We ran r²SCAN on SnSi3C2Ge2 [Cmm2, No. 35] and found that its DOS within ~0.2 eV of EF is 0.196 states/eV per atom.
We ran DFT-LDA on body-centered cubic elemental silver and found that its DOS within ~0.2 eV of EF is 0.290 states/eV per atom and its average vF is 13.60 10⁵ m/s.
We ran r2SCAN+rVV10 on KLaFeTaO6 [P4mm, No. 99] (remark: not the ground state) and found that its DOS within ~0.2 eV of EF is 0.091 states/eV per atom, its spin polarization ratio near the Fermi energy is -39.14 % and its maximum spin magnetic moment on a single atom is 3.769 Bohr magnetons.
When VNbO4 [Cmmm] is calculated with r²SCAN, the DOS within ~0.2 eV of EF is 0.392 states/eV per atom, the spin polarization ratio near the Fermi energy is 85.10 % and the maximum spin magnetic moment on a single atom is 1.669 Bohr magnetons.
We ran r²SCAN on Pd6GeSi2 [P-6] (+1% uniaxial strain along [0001]) (remark: doubtful: the k-mesh, or the interpolation on it, may be too coarse) and found that its DOS within ~0.2 eV of EF is 0.205 states/eV per atom.
We ran WC on WSiC2 [Pmn21] (+2.25% biaxial strain in the (010) plane) and found that its DOS within ~0.2 eV of EF is 0.454 states/eV per atom.
We ran r²SCAN on Ni2SSe [P4mm, No. 99] and found that its DOS within ~0.2 eV of EF is 1.072 states/eV per atom and its average vF is 3.371 10⁵ m/s.
When CsCl-type RuGa is calculated with GGA-PBE, the DOS within ~0.2 eV of EF is 0.938 states/eV per atom, the average vF is 4.625 10⁵ m/s, the free-carrier plasma energy averaged over all directions is 7.308 eV and the ρ0λ averaged over transport directions is 5.822 10⁻¹⁶ Ω m².